Calculated properties

We ran HSE06 on r2SCAN+rVV10 geometries on antipolar orthorhombic (Pbca) HfO2 with uncompensated vacancies on 1.56% of the O sites (stress-free, Hf32O63 cell) (remark: not checked against measurements) and found that its calculated energy band gap (counting any defect levels) is 2.76 eV.
We ran ωB97M-V//ωB97X-D3(BJ) on F⁻ formation from gas-phase OsOF<sub>3</sub>⁻ by neutral loss of OsOF<sub>2</sub> (remark: not checked against measurements) and found that its E<sub>diss</sub> at 0 K is 3.66 eV.
We ran rev-vdW-DF2 on the reaction Rh(EtCp)(CO)* → Rh(CO)* + (EtCp)* on Rh(111) (remark: this method missed its lab check; DFT didn't follow the whole path) and found that its E<sub>a</sub> from the adsorbed reactant is 0.64 eV.
When a zirconium vacancy (V<sub>Zr</sub>) in m-ZrO<sub>2</sub> (net spin 0 μB at charge 0 and 1 μB at charge -1) is calculated with HISS (remark: a lower electronic state was found; from an extrapolated curve; such values missed their lab check), the energy released on relaxing charge state -1 from the equilibrium geometry of charge state 0 to its own is 4.85 eV.
When an In atom (bonded to 5 O; to 6 O without the defect; 2.74 Å from the defect) at an O vacancy (charge +2; the missing O was bonded to 3 In and 1 Ga; nearest metals In at 2.0 Å, In at 2.4 Å, In at 2.7 Å, Ga at 2.9 Å and In at 3.2 Å) in amorphous multicomponent oxide with In, Ga and Zn cations in a mole ratio of 4:2:3 is calculated with DFT-r2SCAN (remark: not checked against measurements; a learned potential made the glass; without the cell's charged background, about 0.2 eV higher per unit of positive charge; with the core hole its sign may differ), the ΔE<sub>B</sub>(In 1s, initial state) with respect to the pristine-film In average is 0.48 eV and the In 1s binding energy shift in the initial-state approximation, relative to the same atom without the defect is 0.14 eV.
We ran DFT-r2SCAN on fluorine substituting for oxygen in amorphous indium gallium zinc oxide (In:Ga:Zn = 3:1:2) (at an O site originally bonded to Ga at 1.88 Å, Zn at 2.01 Å, In at 2.10 Å, In at 2.16 Å, Fermi level at the conduction band minimum, against ½F2 and ½O2) (remark: a learned potential made the glass; not checked against measurements; one site in one model; may include the glass's own relaxation) and found that its defect formation energy, q = +1 is -1.06 eV.
We ran harmonic transition-state theory on optB88-vdW//rev-vdW-DF2 on the reaction N(CH3)2* + H2O* → HN(CH3)2* + OH* on W(110) (remark: the same calculation in rev-vdW-DF2 missed its lab check on barriers) and found that its log10 of the forward rate coefficient in s⁻¹ per surface site at 200 °C, for unit coverages of the reactants is 8.2, its log10 of the forward rate coefficient in s⁻¹ per surface site at 300 °C, for unit coverages of the reactants is 9.0, its log10 of the forward rate coefficient in s⁻¹ per surface site at 400 °C, for unit coverages of the reactants is 9.5 and its log10 of the site-normalized backward rate constant in s⁻¹ at unit coverages, 300 °C is 4.9.
We ran r2SCAN+rVV10 on the band of the bend of OH bonded to Si (mixed with the umbrella of CH3 bonded to Si; the highest in wavenumber of 3 such; one mode per cell) at the reacting site after the step O-H* + SiMe2(NMe2)2 → O-SiMe2(NMe2)* + HNMe2 on (101) surface of α-cristobalite SiO<sub>2</sub> with 4.9 Q³ silanols/nm² (1.6 nm² cell) (remark: such values missed their lab check in r2SCAN+rVV10; the product may have lower forms) and found that its harmonic frequency is 1279 1/cm.
When a Zn atom (bonded to 4 O at 1.93 to 1.95 Å) in amorphous In-Zn oxide (In:Zn = 1:2) (defect-free, quenched sample 1) is calculated with HSE06 on r2SCAN geometries (remark: such values missed their lab check; a learned potential made the glass; the sign means little, as η is near 1), the zinc-67 quadrupolar coupling C_Q is 17.9 MHz.
We ran ωB97M-V//ωB97X-D3(BJ) on gaseous W(C6H6) (name: (benzene)tungsten) (remark: a ground state's spin is unsure) and found that its W(5d) character of the attached electron's orbital at the anion's equilibrium geometry is 73 %, its W(6s) character of the attached electron's orbital at the anion's equilibrium geometry is 18 % and its RMS radius of the excess-electron orbital in the relaxed anion is 1.6 Å.
When the gas-phase reaction BH2(nPr) → BH2 + nPr is calculated with a collision-limit estimate on ωB97M(2)//PBE0-D3(BJ) (remark: not checked against measurements), the log10 of an upper bound on the high-pressure rate constant in s⁻¹ at 200 °C is -29.1, the log10 of an upper bound on the high-pressure rate constant in s⁻¹ at 300 °C is -20.7 and the log10 of an upper bound on the high-pressure rate constant in s⁻¹ at 400 °C is -14.9.
We ran HSE06 on r2SCAN geometries on an In atom (bonded to 5 O; 3.74 Å from the defect) at an O vacancy (charge +2; the missing O was bonded to 1 In and 2 Ga; nearest metals In at 2.2 Å, Ga at 2.2 Å, Ga at 2.3 Å, In at 3.4 Å and Zn at 3.4 Å) in amorphous multicomponent oxide with In, Ga and Zn cations in a mole ratio of 2:3:1 (remark: such values missed their lab check, which had only other elements; a learned potential made the glass) and found that its C_Q(¹¹⁵In) is 128 MHz.
When Ti on Nb's site in B-Nb2O5 (C2/c) is calculated with r2SCAN with HSE06 band edges (remark: this method missed its lab check on levels), the 0–0 transition energy for electron capture starting from charge state 0 is 3.15 eV, the relaxation energy E<sub>rel</sub> (electron capture, initial charge 0) is 0.99 eV, the mean phonon energy of the q → q − 1 electron-capture transition with q = 0 is 57 meV, the lower limit on the Huang–Rhys factor for electron capture by a center of charge 0 is 17.4, the classical CC-diagram barrier to nonradiative electron trapping by a defect of charge 0 is 1.17 eV and the PL band width W(300 K) for electron capture by the 0 state is 0.63 eV.
When an O atom (bonded to 3 Ga; 3.68 Å from the defect) at interstitial H (charge -1; as H on metal; nearest metals Ga at 1.5 Å, Ga at 1.8 Å, Ga at 3.0 Å, Ga at 3.1 Å and Ga at 3.2 Å) in a-Ga-Zn-O (cation ratio Ga:Zn = 5:1) is calculated with DFT-r2SCAN (remark: not checked against measurements; a learned potential made the glass; usually not the lowest form at this charge; without the cell's charged background, about 0.2 eV higher per unit of positive charge; with the core hole its sign may differ), the ΔE<sub>B</sub>(O 1s, initial state) with respect to the pristine-film O average is -0.33 eV and the O 1s binding energy shift in the initial-state approximation, relative to the same atom without the defect is -0.30 eV.
When near-interfacial V_O in an amorphous HfO<sub>2</sub>/In<sub>2</sub>O<sub>3</sub> bilayer, both layers amorphous (1.0 Å into the amorphous HfO2 from interface 1) is calculated with DFT-HSE06 (remark: one site in one model; shallow levels aren't counted; a lower structure may be missing), the lowest-formation-energy charge state across the whole amorphous In<sub>2</sub>O<sub>3</sub> band gap is 2 e.
We ran DFT-r2SCAN on an O atom (bonded to 2 In and 1 Ga; 3.42 Å from the defect) at an O vacancy (charge +2; the missing O was bonded to 3 In and 1 Ga; nearest metals Ga at 2.1 Å, In at 2.2 Å, In at 2.6 Å, In at 2.6 Å and Ga at 3.3 Å) in a-In-Ga-O (cation ratio In:Ga = 2:1) (remark: such values missed their lab check; a learned potential made the glass) and found that its ¹⁷O quadrupolar coupling constant C_Q is 3.08 MHz and its electric-field-gradient (EFG) asymmetry η is 0.65.